According to HSE06, Rb2O2 (rubidium peroxide) (P-62m) has a theoretical smallest direct band-gap energy Eg,dir of 3.83 eV.

According to r2SCAN, Hf2BaO5 (Cmmm) has a net magnetization of 0.0 μ_B/atom.

At the r2SCAN level, SrEuTi2O5 (P4/mmm) shows a ρ_calc of 6.00 g/cm^3, an E_hull (compound itself excluded from the hull) of 38 meV/atom, a cohesive energy (E_coh) of 6.27 eV per atom and a density of states at the Fermi energy of 0.31 per eV per atom.

According to r2SCAN, ZrRu2C (R-3m) has a cell volume per atom of 14 Å³ per atom.

According to r²SCAN+rVV10, averaged at 300 K, AgPt3Zr2Sb3 (Imm2) has a ⟨mh*⟩ of 0.35 m0.

According to r2SCAN, VO2F (vanadium dioxyfluoride) (Cc) has a cell volume per atom of 12 Å³ per atom.

According to r2SCAN, OsTc2C (P-3m1) has a ρ_calc of 13.83 g/cm^3, an E_hull (compound itself excluded from the hull) of 22 meV/atom, a cohesive energy (E_coh) of 7.12 eV per atom and a density of states at the Fermi energy of 0.43 per eV per atom.

At the r²SCAN+rVV10 level, NaSi2N3 (Cmc21) shows a net magnetization of 0.0 μ_B/atom.